DFT results

- BaFe2S4 (P6322): PBE largest spin moment on one atom 2.974 μB
- BC8 silicon: PET-OMAD-S (machine-learned potential) (remark: without LO-TO splitting) top optical phonon 465 cm⁻¹ [lab value: Si (diamond, Fd-3m): highest zone-centre phonon = 520.2 cm⁻¹ (single crystal, 298 K, Raman scattering)]
- CoCuSi₄ (R3̄m), under biaxial strain of +4.5% in the (0001) plane: PBEsol lattice constant a 4.026 Å, lattice constant c 18.21 Å, density 4.576 g/cm³, mean distance to the nearest neighbour 2.339 Å, shortest distance from Si to its first shell of neighbours 2.270 Å, longest distance from Si to its first shell of neighbours 2.850 Å
- rock-salt lanthanum antimonide: AM05 density of states within about 0.2 eV of the Fermi level 0.158 states/eV per atom, mean Fermi velocity 5.380 10⁵ m/s
- Sr₂ZrRuO₆ (I4/m), under biaxial strain of +1% in the (001) plane: LDA net moment 0.20 μB per atom
- hexagonal close-packed aluminum, initial structure: hcp: EAM (force field) bulk modulus 66 GPa [lab value: Al (Fm-3m): bulk modulus = 77 GPa (polycrystal, rolled)]
- MgMnPtO₄ (Imma): r²SCAN largest spin moment on one atom 4.420 μB
- Ca₂BiNbO₆ (P4/mmm): RPBE (remark: doubtful) density of states within about 0.2 eV of the Fermi level 0.137 states/eV per atom
- Cs₂SeBr₃I₃ (R3m): SevenNet-l3i5 (machine-learned potential) energy of formation -0.94 eV per atom
- RbYV₂O₆ (P4/mmm): PBEsol density of states at the Fermi level 0.337 states/eV per atom, spin polarisation near the Fermi level 55.42 %, largest spin moment on one atom 0.852 μB
- TaNbCo₄ (R3̄m), under biaxial strain of +4.5% in the (0001) plane: AM05 net moment 0.27 μB per atom
- VCoNiSi6 (I4mm), +1% biaxial strain in the (001) plane: revTPSS density of states within about 0.2 eV of the Fermi level 0.327 states/eV per atom